First-principles data

| Crystal | System | Method | Remark | Thermodynamic energy threshold E_thr at 0 K [eV] |
|---|---|---|---|---|
| gas-phase dissociative electron attachment e⁻ + AlMe(nBu) → Al(nBu) + CH3⁻ | - | ωB97M-V//ωB97X-D3(BJ) | not checked against measurements | 1.78 |
| appearance of F⁺ from gaseous MoSF3 under electron impact (co-products: MoSF2 + 2 e⁻) | - | B2GP-PLYP-D3(BJ)//ωB97X-D3(BJ) | not checked against measurements; spin-contaminated | 22.15 |
| H⁻ formation from CH2FCH=CH2 by gas-phase DEA with CHFCHCH2 as the neutral co-product | parent molecule: 3-fluoropropene | B2GP-PLYP-D3(BJ)//ωB97X-D3(BJ) | not checked against measurements | 2.99 |
| In(OH)2 + Cl⁻ channel of DEA to gaseous InCl(OH)2 | - | PBE0-D3(BJ)//ωB97X-D3(BJ) | not checked against measurements | 0.17 |
| ionizing collision of an electron with a free ZrO molecule yielding Zr + O⁺ + 2e | - | PBE0-D3(BJ)//ωB97X-D3(BJ) | not checked against measurements; a ground state's spin is unsure; an atom's spin-orbit lowering may be too small | 21.58 |
| the gas-phase dissociative electron attachment e⁻ + tBuF → CH3CFCH3 + CH3⁻ | parent molecule: tert-butyl fluoride | PBE0-D3(BJ)//ωB97X-D3(BJ) | not checked against measurements | 3.70 |
| Ti(NH2) + F⁻ channel of DEA to gaseous TiF(NH2) | - | CCSD(T)//ωB97X-D3(BJ) | not checked against measurements | 3.29 |
| gas-phase dissociative ionization e⁻ + Ru(PMe3) → Ru⁺ + PMe3 + 2 e⁻ | - | CCSD(T)//ωB97X-D3(BJ) | not checked against measurements; a large triples correction; an atom's spin-orbit lowering may be too small | 8.83 |
| gas-phase dissociative electron attachment e⁻ + Y(MeCp)2 → Y(MeCp) + MeCp⁻ | - | r2SCAN-D4//ωB97X-D3(BJ) | not checked against measurements; a ground state's spin is unsure | 2.83 |
| gas-phase dissociative ionization e⁻ + AcOtBu → OtBu⁺ (rearranged) + CH3CO + 2 e⁻ | parent molecule: tert-butyl acetate | B2GP-PLYP-D3(BJ)//ωB97X-D3(BJ) | this method's mean absolute error is over its lab check's limit | 9.98 |
| gas-phase dissociative ionization e⁻ + GeCl2(NCMe) → GeCl(NCMe) + Cl⁺ + 2 e⁻ | NCMe: acetonitrile | CCSD(T)//ωB97X-D3(BJ) | not checked against measurements | 16.91 |
| gas-phase dissociative electron attachment e⁻ + SiPh(OMe) → SiPh + OCH3⁻ | - | PBE0-D3(BJ)//ωB97X-D3(BJ) | not checked against measurements | 3.05 |